Simulation summary

With HSE06 hybrid DFT, we obtain for interstitial Ir in α-quartz SiO2 (P3221) (charge 0, spin 1/2, about C1 symmetry) a total spin population on the Ir atoms of 0.89 electrons, a total spin population on the O atoms of 0.13 electrons and a total spin population on the Si atoms of -0.01 electrons.